bare Cu(111), reaction MoO2Cl2 → MoO2Cl* + Cl* at a full inhibitor layer of butanethiol (bound by BuSH → C4H9S* + ½ H2; 6.1 per nm²), less one molecule per cell,, 1.48 nm² cell / optB88-vdW//r2SCAN+rVV10 (remark: not checked against measurements; from a constrained structure, not a true saddle; the inhibitors move aside, over an unknown barrier; the top may be a constrained point on the way into the layer) / TS energy relative to separated reactants -0.75 eV / change in transition-state energy due to the inhibitor (inhibited − uninhibited, most favorable site on each) 0.05 eV
Al2O3/Ge(001), mean line of the regular O atoms inside the amorphous Al2O3 in a stack / PBEsol on HSE06 geometries (remark: one small model of the interface) / standard deviation of per-atom O 1s shifts in the initial-state approximation 0.46 eV
β-phase Si3N4(0001) at coverages of 6.0 NH2 nm⁻² and 6.0 NH nm⁻², reaction N-H* + SiH2Cl2 → N-SiHCl2* + H2 (first ligand exchange), 1.50 nm² cell / transition-state theory on rev-vdW-DF2//r2SCAN+rVV10 (remark: r2SCAN+rVV10 missed its lab check on barriers; other bonds change too) / log10 of the reaction rate per free site (s⁻¹) from the gas phase at 1 Torr and 100 °C -7.8 / log10 of the reaction rate per free site (s⁻¹) from the gas phase at 1 Torr and 200 °C -6.1 / log10 of the reaction rate per free site (s⁻¹) from the gas phase at 1 Torr and 300 °C -5.0 / log10 of the reaction rate per free site (s⁻¹) from the gas phase at 1 Torr and 400 °C -4.1 / log_10 k(100 °C) for barrier crossing by the adsorbed reactant (k in s⁻¹) -2.1 / log_10 k(200 °C) for barrier crossing by the adsorbed reactant (k in s⁻¹) 0.8
dissociative ionization of gaseous TaCl3(OH) by electron impact to give TaCl3 + OH⁺ + 2 e⁻ / ωB97M-V//ωB97X-D3(BJ) (remark: not checked against measurements; a ground state's spin is unsure; spin-contaminated) / thermodynamic threshold energy at 0 K 17.78 eV
H-covered Ge(001)-2×1, reaction SiH4(g) + H* → SiH3* + H2(g) (exchange with a surface group; the molecule's Si atom gives one of its own H atoms to the leaving group, and takes the surface's) at a surface Ge atom, 2.56 nm² cell / HSE06-D3(BJ)//r2SCAN+rVV10 (remark: not checked against measurements) / activation barrier from the adsorbed state 2.47 eV / transition state energy with respect to the isolated reactants 2.15 eV / ΔE‡_rev (adsorbed products) 2.60 eV / overall reaction barrier, maximum energy rise from any state to a subsequent state, including product desorption 2.47 eV
(0001) face of 4H-SiC with a single OH on every outermost silicon, reaction O-H* + MoOCl4 → O-MoOCl3* + HCl, 0.98 nm² cell / r2SCAN+rVV10 (remark: this method missed its lab check on barriers; a higher saddle may lie on the way; on the hexagonally stacked one of this polytype's two terraces) / TS energy relative to separated reactants 0.58 eV
gaseous SF4Br, name: bromotetrafluorosulfur / ωB97M-V//ωB97X-D3(BJ) (remark: a species has a lower, rearranged form; the neutral has a lower form) / cation relaxation energy, E(relaxed) − E(at neutral geometry), for a cation in loosely bound fragments -2.47 eV / ΔE_relax (anion, neutral geometry → anion geometry) -2.32 eV
oxygen vacancy (V_O) in amorphous indium gallium zinc oxide with In:Ga:Zn = 1:2:1, 171-atom sample no. 4, Fermi level at the conduction band minimum, against ½O2 / r²SCAN (remark: a learned potential made the glass; not checked against measurements; corrected for the glass's own relaxation) / E_f + E_m (lowest formation energy, long-range migration barrier), q = +2 3.64 eV
sapphire (Al2O3), substitutional manganese on the aluminum site, charge -1, 5 unpaired electrons, no free-carrier scattering, 1e20 defects/cm³, 300 K, relaxation-time approximation / HSE06 (partly with r2SCAN force constants) + T-matrix and Boltzmann transport (remark: the same calculation in r2SCAN missed its lab check on dopants that give free carriers; the defect's scattering is probably a little low; leaves out scattering by the defect's spin or reorientation) / phonon frequency at 50% cumulative lattice thermal conductivity 4.2 THz / phonon MFP at 50% thermal conductivity accumulation 49 nm
the reaction Ni(Me-amd)2(g) + 2 SiH4(g) → NiSi2(s) + 2 CH3NC(CH3)NCH2(g) + 5 H2(g), Me-amd: N,N'-dimethylacetamidinate / CCSD(T) with measured sublimation enthalpies and rev-vdW-DF2's formation energy of the solid / ΔH_rxn(298 K) 0.22 eV
bare Rh(111), C atom (in CH3; bonded to 3 H, and to 2 Rh of the surface) of reacted AlMe2Cl (split into CH3AlCl (on Rh) and CH3 (on Rh)), coverage 1.01 per nm² / PBEsol ΔSCF on r2SCAN+rVV10 geometries (remark: its lab check passed, but had no case like this; other products may be lower) / binding energy of the C 1s photoemission line (zero at the Fermi level, calibrated using one measured line) 283.90 eV
one Pd atom on free-standing graphene with a divacancy whose 4 rim atoms are replaced by N and O in turn / r2SCAN+rVV10 (remark: not checked against measurements; may not be converged; a trap on the path costs more to leave; leaving the opening costs more) / barrier to cross the sheet from its landing position 0.13 eV
P42/nmc-phase Hf0.25Zr0.75O2 whose cation sites are 12.5% Gd and whose O sites are 3.12% vacant, the vacancies compensating the dopant, stress-free, one quasi-random Zr21Hf7Gd4O62 cell / r2SCAN+rVV10 (remark: this method missed its lab check; the tetragonal cell is distorted, and is tetragonal only on average) / mean static dielectric constant at fixed strain 34.2 / smallest principal component of the clamped static dielectric tensor 28.6 / middle principal static relative permittivity at fixed strain 35.3 / maximum principal static dielectric constant, strain-clamped 38.8
Mo(110) with one threefold-site O atom per two top-layer Mo atoms (2×1 periodicity), C atom (bonded to H, C and S; one of 2 alike) of intact adsorbed thiophene, coverage 0.89 per nm² / PBEsol ΔSCF on r2SCAN+rVV10 geometries (remark: its lab check passed, but had no case like this) / binding energy of the C 1s photoemission line (zero at the Fermi level, calibrated using one measured line) 284.51 eV
amorphous In-Ga oxide (In:Ga = 1:1), In atom (bonded to 5 O; 2.97 Å from the defect) at interstitial H (charge -1; as H on metal; nearest metals In at 1.8 Å, Ga at 2.3 Å, Ga at 2.9 Å, In at 3.0 Å and Ga at 3.2 Å) / r²SCAN (remark: not checked against measurements; a learned potential made the glass; usually not the lowest form at this charge; without the cell's charged background, about 0.2 eV higher per unit of positive charge; with the core hole its sign may differ) / initial-state contribution to the In 1s binding energy shift from the average over In atoms in the defect-free film -0.04 eV / initial-state In 1s core-level binding energy shift relative to the same atom in the defect-free structure -0.12 eV
wurtzite AlN, substitutional silicon on the nitrogen site, charge 0, spin 1/2, about C1 symmetry, nucleus: Al with 4 N at 1.87 to 1.90 Å, 4.84 Å from the atom with the most spin, mean of 2 alike / HSE (remark: the sign means little, as η is near 1) / ²⁷Al nuclear quadrupole coupling constant (NQCC) 2.16 MHz / η_Q 0.99
a 3-atom Cu cluster on Ru(0001), with a full layer of H in fcc hollows, lowest form found, unreacted with the surface / GGA-PBEsol (remark: the same calculation in r2SCAN+rVV10 missed its lab check; rests on an intact structure that is metastable against reacting with the surface) / binding energy of one atom to the rest of the adsorbed cluster, relative to an isolated adatom (positive if bound) 0.94 eV
tungstenite (WS2) in #194, substitutional carbon on the tungsten site, with the pure elements as reservoirs / r2SCAN+rVV10 with HSE06 band edges (remark: not checked against measurements) / E_form (E_F at midgap) 7.81 eV / defect charge state q (E_F at midgap) -1 e
WHF3⁻ formation by electron attachment to gas-phase WHF4 with loss of a neutral fluorine atom / CCSD(T)//ωB97X-D3(BJ) (remark: not checked against measurements; a ground state's spin is unsure) / thermodynamic threshold energy at 0 K 3.34 eV
amorphous Ga2O3, Ga atom (bonded to 5 O; 3.81 Å from the defect) at an O vacancy (charge +2; the missing O was bonded to 3 Ga; nearest metals Ga at 2.6 Å, Ga at 2.8 Å, Ga at 2.8 Å, Ga at 3.0 Å and Ga at 3.2 Å) / HSE06 on r2SCAN geometries (remark: such values missed their lab check; a learned potential made the glass; the sign means little, as η is near 1) / ⁷¹Ga NMR quadrupolar coupling parameter C_Q 11.6 MHz
reaction Ta(N(CH3)2)N* → TaN* + N(CH3)2* on N-terminated ε-TaN(10-11) / rev-vdW-DF2 / breaking Ta-N bond distance at the TS 3.11 Å / TS imaginary mode frequency with a frozen slab (absolute value) 100 cm-1 / net atomic Bader charges summed over the adsorbate in the transition state -0.99 e / ΔE_ZPE‡ for the forward reaction -0.02 eV
amorphous In-Zn oxide (In:Zn = 2:1), O atom (bonded to 3 In and 1 Zn at 2.04 to 2.57 Å), defect-free, quenched sample 2 / r2SCAN with semicore states (remark: such values missed their lab check; a learned potential made the glass) / oxygen-17 quadrupolar coupling C_Q 1.89 MHz
interstitial O in amorphous In-Ga-Zn oxide (In:Ga:Zn = 3:2:1), at a site where it rests at charge 0 as a peroxide ion, with O bonded to Ga at 1.94 Å, Ga at 2.00 Å, and O bonded to Zn at 1.97 Å, Zn at 2.35 Å / HSE (remark: a learned potential made the glass; not checked against measurements, and a related check on crystals missed; a single hole may be bound too weakly; one site in one model) / (0/−1) level's depth below the conduction band minimum 0.69 eV / (−1/−2) level's depth below the conduction band minimum 1.02 eV / (0/−1) level relative to the valence band maximum 1.84 eV / (−1/−2) level relative to the valence band maximum 1.51 eV
AuAl2 in #225, native aluminum interstitial / r2SCAN + transition-state theory with r2SCAN vibrations (remark: this method missed its lab check on diffusion in compounds) / log10 D_d (D_d in cm²/s, diffusivity of the defect itself, T = 300 °C) -12.1